First-principles data

PBEsol predicts that a neutral vacant Sb site (Vac_{Sb}) (site 4 of 5) in gallium aluminum antimonide (Ga₂Al₃Sb₅) [Cm] (30-atom cell, chemical potentials of the pure elements) (remark: doubtful: it includes the strain energy of another functional's geometry) has a defect formation energy of 3.50 eV.
SevenNet-l3i5 (machine-learned potential) gives a neutral vacant O site (Vac_{O}) (site 3 of 3) in TiSi₃O₈ [Cmmm] (24-atom cell, chemical potentials of the pure elements) a defect formation energy of 5.30 eV.
r2SCAN gives a neutral S antisite on the Se site (S_{Se}) in SnSeS [Imma] (24-atom cell, chemical potentials of the pure elements) a defect formation energy of -0.10 eV.
SevenNet-l3i5 (machine-learned potential) predicts that a neutral vacant Ga site (Vac_{Ga}) (next to 2 P and 2 Sb) in InGa₂PSb₂ [Imm2] (30-atom cell, chemical potentials of the pure elements) has a defect formation energy of 1.64 eV.
PET-OMAD-S (machine-learned potential) predicts that a neutral Mo interstitial in NbMoTe4 [P-6m2] (24-atom cell, from the pure elements) (remark: doubtful: it includes the strain energy of another functional's geometry) has a defect formation energy of 1.17 eV.
MS2 predicts that a neutral Nb antisite on the Ta site (Nb_{Ta}) in tantalum niobium phosphide (TaNbP₂) [Imm2] (-2% equibiaxial strain parallel to (001) ({001} of the underlying tetragonal lattice), 36-atom simulation cell, pure elements as reservoirs) (remark: doubtful: it includes the strain energy of another functional's geometry) has a defect formation energy of -0.11 eV.
LDA predicts that a neutral Ge vacancy (4-fold site) in γ-Ge3N4 [Fd-3m] (28-atom cell, N-rich) (remark: doubtful: it includes the strain energy of another functional's geometry) has a defect formation energy of 7.91 eV.
revPBE predicts that a neutral Zn interstitial (Znᵢ) in hafnium zinc nitride (Hf₃ZnN) [Cmcm] (30-atom cell, chemical potentials of the pure elements) (remark: doubtful: it includes the strain energy of another functional's geometry) has a defect formation energy of 3.69 eV.